CHNH(ads) → CH(ads) + NH(ads) on RhSi(011) with Si termination, MnP structure type, axes b < a < c was studied in optB88-vdW//rev-vdW-DF2 (remark: not checked against measurements), where its reaction energy E_rxn, non-interacting separate adsorbates equals 1.36 eV.